Calculated properties

triclinic Au7Sb3 in P-1, no. 2, V_Sb^× (8-fold site), 30-atom supercell, Au-rich conditions by DFT-PBEsol → formation energy 1.21 eV
hexagonal Ti4SbN2S in P-6m2, no. 187, C_i^×, 32-atom supercell, elemental reference states by DFT (LDA) (remark: doubtful: it includes the strain energy of another functional's geometry) → formation energy 3.49 eV
ZrCu4Zn in F-43m, neutral Cu-on-Zr antisite, 24-atom cell by DFT-r2SCAN → mean outward shift of the defect site's first shell of neighbours -0.060 Å, largest shift of a host atom 0.179 Å
Ag7Cu2 in C2/m, neutral Cu-on-Ag antisite (site 2 of 4), 36-atom cell by optB88-vdW → density of states within about 0.4 eV of the Fermi level 0.275 states/eV per atom
LaZnSbO in R-3m by DFT-HSE06 → theoretical widest gap near the Fermi level 0.888 eV, theoretical gap between filled and empty levels 0.888 eV
tetragonal Sr2IrCu3Ga4 in P-4m2, no. 115, Ga_i^×, 30 atoms per supercell by BEEF-vdW → density of states within about 0.4 eV of the Fermi level 0.441 states/eV per atom
tetragonal Ta5Ru(110) slab in P4/mmm, no. 123, 11.3 Å thick film by DFT-r2SCAN → work function 4.64 eV
Sc2PtSn, (110) thin film, slab thickness of about 9 Å, surface indexed in the ordered cell by DFT-r2SCAN → work function 3.75 eV
rhombohedral Ga2Al2BAs5 in R3m, no. 160, B_Ga^× (site 1 of 2), 40-atom supercell, elemental reference states by r2SCAN+D3(BJ) (remark: doubtful: it includes the strain energy of another functional's geometry) → formation energy 1.65 eV
rhombohedral Ca4Pt3(0001) slab in R-3m, no. 166, 7.9 Å thick film by WC → density of states within about 0.2 eV of the Fermi level 0.291 states/eV per atom
tetragonal MgPt5P in P4/mmm, no. 123, Pb_Mg, 1/4 substitution by SOGGA → density of states within about 0.4 eV of the Fermi level 0.321 states/eV per atom
Pt2NiCu9 in Cmmm, neutral B interstitial, 24-atom cell, from the pure elements by optB86b-vdW (remark: doubtful: it includes the strain energy of another functional's geometry) → formation energy 0.51 eV
cubic Ti3Mn4Cr in Im-3m, no. 229 by MACE-MPA-0 (machine-learned potential) → shear modulus (Hill average) 72.06 GPa, Young's modulus (Hill average) 191.9 GPa, elastic constant C11 332.7 GPa, elastic constant C12 117.9 GPa, elastic constant C44 54.87 GPa, highest zone-centre vibration of the computed cell 296.8 cm⁻¹
cubic NbCr in Pm-3m, no. 221, Cr_Nb^×, 32-atom supercell, Cr-rich conditions by DFT (LDA) (remark: doubtful: it includes the strain energy of another functional's geometry) → formation energy 0.99 eV
Sr2Ir3Rh in R-3m by OFR2 → volume 18.7 Å³/atom
triclinic Ca3RhZn3 in P-1, no. 2, Cu_Zn (3-fold site), 1/12 substitution by MACE-MPA-0 (machine-learned potential) → substitution energy 0.66 eV